Computed values

1. PtNi3 [P63/mmc, hexagonal]: r²SCAN reflectance at a wavelength of 450 nm 61 %, reflectance at a wavelength of 550 nm 66 %, reflectance at a wavelength of 633 nm 71 %, reflectance at a wavelength of 650 nm 72 %
2. AuPd3Ca4 [Pmm2, orthorhombic]: r²SCAN reflectance at a wavelength of 450 nm 46 %, reflectance at a wavelength of 550 nm 54 %, reflectance at a wavelength of 633 nm 58 %, reflectance at a wavelength of 650 nm 58 %
3. Ga3Zn2Mg8 [Cmmm, orthorhombic]: r²SCAN reflectance at a wavelength of 450 nm 72 %, reflectance at a wavelength of 550 nm 69 %, reflectance at a wavelength of 633 nm 72 %, reflectance at a wavelength of 650 nm 72 %
4. Cm3CoAl3Ge2 [P-62m, hexagonal]: r²SCAN reflectance at a wavelength of 450 nm 52 %, reflectance at a wavelength of 550 nm 52 %, reflectance at a wavelength of 633 nm 54 %, reflectance at a wavelength of 650 nm 54 %
5. Ca2Cu4GaSn3 [P-4m2]: r²SCAN reflectance at a wavelength of 450 nm 41 %, reflectance at a wavelength of 550 nm 57 %, reflectance at a wavelength of 633 nm 67 %, reflectance at a wavelength of 650 nm 68 %
6. RuNi2Hf3 [P4/mmm, tetragonal]: r²SCAN reflectance at a wavelength of 450 nm 40 %, reflectance at a wavelength of 550 nm 45 %, reflectance at a wavelength of 633 nm 48 %, reflectance at a wavelength of 650 nm 50 %
7. AgPdNb3 [I4mm, tetragonal]: r²SCAN reflectance at a wavelength of 450 nm 58 %, reflectance at a wavelength of 550 nm 58 %, reflectance at a wavelength of 633 nm 60 %, reflectance at a wavelength of 650 nm 60 %
8. Ca2C2At [C2/c]: r²SCAN reflectance at a wavelength of 450 nm 13 %, reflectance at a wavelength of 550 nm 14 %, reflectance at a wavelength of 633 nm 11 %, reflectance at a wavelength of 650 nm 11 %
9. Ga5In [P4/mmm, tetragonal]: r²SCAN reflectance at a wavelength of 450 nm 93 %, reflectance at a wavelength of 550 nm 93 %, reflectance at a wavelength of 633 nm 93 %, reflectance at a wavelength of 650 nm 93 %
10. Ti6Sb2P [P-62m, hexagonal]: r²SCAN reflectance at a wavelength of 450 nm 45 %, reflectance at a wavelength of 550 nm 48 %, reflectance at a wavelength of 633 nm 59 %, reflectance at a wavelength of 650 nm 61 %
11. Li3Ni4Ge4 [I-43m]: r²SCAN reflectance at a wavelength of 450 nm 54 %, reflectance at a wavelength of 550 nm 53 %, reflectance at a wavelength of 633 nm 43 %, reflectance at a wavelength of 650 nm 44 %
12. V2TiB4 [Immm, orthorhombic]: r²SCAN reflectance at a wavelength of 450 nm 48 %, reflectance at a wavelength of 550 nm 52 %, reflectance at a wavelength of 633 nm 54 %, reflectance at a wavelength of 650 nm 55 %
13. Ag2Mg3Sc2 [C2/m, monoclinic]: r²SCAN reflectance at a wavelength of 450 nm 49 %, reflectance at a wavelength of 550 nm 53 %, reflectance at a wavelength of 633 nm 59 %, reflectance at a wavelength of 650 nm 60 %
14. Au2ScBaSb2 [P-3m1, trigonal]: r2SCAN+rVV10 reflectance at a wavelength of 450 nm 43 %, reflectance at a wavelength of 550 nm 45 %, reflectance at a wavelength of 633 nm 49 %, reflectance at a wavelength of 650 nm 49 %
15. GaPdNi [Cm, monoclinic]: r²SCAN reflectance at a wavelength of 450 nm 52 %, reflectance at a wavelength of 550 nm 58 %, reflectance at a wavelength of 633 nm 62 %, reflectance at a wavelength of 650 nm 62 %
16. In12ScLa3 [P4/mmm, tetragonal]: r²SCAN reflectance at a wavelength of 450 nm 67 %, reflectance at a wavelength of 550 nm 72 %, reflectance at a wavelength of 633 nm 73 %, reflectance at a wavelength of 650 nm 73 %
17. Ni5GaAl4 [P4/mmm]: r²SCAN reflectance at a wavelength of 450 nm 47 %, reflectance at a wavelength of 550 nm 37 %, reflectance at a wavelength of 633 nm 31 %, reflectance at a wavelength of 650 nm 33 %
18. Ni2Zr2Si [C2/c, monoclinic]: r²SCAN reflectance at a wavelength of 450 nm 47 %, reflectance at a wavelength of 550 nm 49 %, reflectance at a wavelength of 633 nm 56 %, reflectance at a wavelength of 650 nm 57 %
19. YAlGe [I4/mmm]: r²SCAN reflectance at a wavelength of 450 nm 49 %, reflectance at a wavelength of 550 nm 49 %, reflectance at a wavelength of 633 nm 52 %, reflectance at a wavelength of 650 nm 53 %
20. PdHg4 [Im-3m]: r²SCAN reflectance at a wavelength of 450 nm 50 %, reflectance at a wavelength of 550 nm 62 %, reflectance at a wavelength of 633 nm 72 %, reflectance at a wavelength of 650 nm 73 %
21. Ag4SrSi2 [Cmmm, orthorhombic]: r²SCAN reflectance at a wavelength of 450 nm 50 %, reflectance at a wavelength of 550 nm 52 %, reflectance at a wavelength of 633 nm 53 %, reflectance at a wavelength of 650 nm 53 %
22. Au2RhCa8 [C2/m, monoclinic]: r²SCAN reflectance at a wavelength of 450 nm 56 %, reflectance at a wavelength of 550 nm 61 %, reflectance at a wavelength of 633 nm 64 %, reflectance at a wavelength of 650 nm 65 %
23. SnCo2Y2C [Immm, orthorhombic]: r²SCAN reflectance at a wavelength of 450 nm 39 %, reflectance at a wavelength of 550 nm 49 %, reflectance at a wavelength of 633 nm 51 %, reflectance at a wavelength of 650 nm 51 %
24. Al2IrNiCo2Mn2 [P-4m2, tetragonal]: r²SCAN reflectance at a wavelength of 450 nm 47 %, reflectance at a wavelength of 550 nm 50 %, reflectance at a wavelength of 633 nm 47 %, reflectance at a wavelength of 650 nm 47 %